Computed values

copper iron tin sulfide (Cu₂FeSnS₄) [Fmm2], ε_biax = +3% in the (100) plane; LDA; magnetic moment 0.0 μB per atom
Co₃Ge₂ [P6̄m2], [0001] axis strained uniaxially by +1.5%; SCAN; magnetic moment 0.7 μB per atom
Fe₄CoPd₂Ni [R3m]; LDA; magnetic moment 1.7 μB per atom
Ni₅TlF₁₂ [Cmmm]; r²SCAN; magnetic moment 0.1 μB per atom